First-principles data

formula & space group & case & method & result \\
\hline
zinc-blende SiGe & - & +2.25% strain along the [110] axis, no transverse cell relaxation & PET-OMat-S (machine-learned potential) & E(ε) − E(0) 4.910 meV atom⁻¹; uniaxial stress (tension positive) 3.175 GPa \\
La4S2TeSeH4 & C2/m & +2.4% biaxial strain in the (001) plane, other dimensions held & mBEEF & E(ε) − E(0) 10.72 meV atom⁻¹; mean in-plane stress σ∥ (positive = tensile) 3.581 GPa \\